Computed values

Within r²SCAN+rVV10, a surface Ir atom (bonded to O and 9 Ir, and to Cl of the adsorbate; 1.2 Å below the adsorbate-free surface's top heavy atom) beside reacted MoOCl4 (split into Cl3MoO (on Ir and O) and Cl (on Ir)) on Ir(111) slab with a p(2×2) array of O adatoms in threefold fcc positions (¼ monolayer) (adsorbate coverage of 0.98 per nm²) (remark: other products may be lower) is found to have a bond length Ir-O of 2.05 Å, a shortest bond length Ir-Ir of 2.64 Å, a longest bond length Ir-Ir of 2.87 Å and a bond length Ir-Cl (to the adsorbate) of 2.54 Å.